Computed values

r²SCAN + SOC run on MgHgSe2 (space group P3m1, trigonal), holes (remark: The undoped crystal's own electrons and holes change the coefficient by 10 μV/K or more up to 10¹⁸ per cm³ at 600 K and up to 10¹⁹ at 900 K, and the second set's often at heavier doping and lower temperature too. Those values, of which some even have their sign reversed, hang on the gap, and on giving electrons and holes the same relaxation time. r2SCAN usually makes a gap too narrow. HSE06 gives these bands a gap of 1.03 eV) finished: peak thermoelectric power factor per relaxation time at room temperature for a thermopower magnitude of 100 μV/K or more = 6.8 ×10¹⁰ W/(m K² s)
r²SCAN run on lithium holmium tetraphosphate (space group C2/c, monoclinic) finished: vibrational contribution to the free energy at 50 K = 99 meV per atom, vibrational contribution to the free energy at 100 K = 97 meV per atom, vibrational contribution to the free energy at 200 K = 90 meV per atom, vibrational contribution to the free energy at 298 K = 77 meV per atom, vibrational contribution to the free energy at 600 K = 8 meV per atom, vibrational contribution to the free energy at 1000 K = -134 meV per atom
r²SCAN+U and HSE06 run on Ba2CoGe2O7 (space group P-421m) finished: largest longitudinal piezoelectric stress constant = 0.10 C/m², maximum longitudinal piezoelectric strain coefficient = 1.5 pC/N, maximum shear piezoelectric response d_shear = 4.4 pC/N, magnitude of the hydrostatic piezoelectric coefficient dh = 0.0 pC/N, longitudinal g_max = 19.2 mV m/N, maximum k_t² = 0.1 %
r²SCAN+rVV10 and r²SCAN run on WMoS4 (space group P-6m2, hexagonal) (remark: signs depend on the cell's orientation) finished: e22 = 0.09 C/m²
r²SCAN run on TlBS3 (space group P21/c), at 300 K finished: intragrain lattice thermal conductivity along a for a grain size of 100 nm = 0.34 W m⁻¹ K⁻¹, b-axis κph within one 100 nm crystallite = 0.19 W m⁻¹ K⁻¹, lattice thermal conductivity along the c axis within a single 100 nm grain = 1.1 W m⁻¹ K⁻¹
HSE06 + SOC run on tungsten sulfoselenide (space group P-3m1, trigonal), electrons in the conduction band finished: S (600 K, doping 1e+18 cm⁻³) = -664 μV/K, S (600 K, doping 1e+19 cm⁻³) = -466 μV/K, S (600 K, doping 1e+20 cm⁻³) = -273 μV/K, S (600 K, doping 1e+21 cm⁻³) = -116 μV/K
HSE06 + SOC run on InAlSe2 (space group I4/mcm, tetragonal) finished: S_undoped(300 K) with DOS scattering = -19 μV/K, S_undoped(600 K) with DOS scattering = -55 μV/K, S_undoped(900 K) with DOS scattering = -74 μV/K
r²SCAN + SOC run on tin(IV) sulfide (space group R-3m, rhombohedral) finished: intrinsic a-axis thermopower at 900 K = -794 μV/K, c-axis Seebeck coefficient αc (undoped, T = 900 K) = 478 μV/K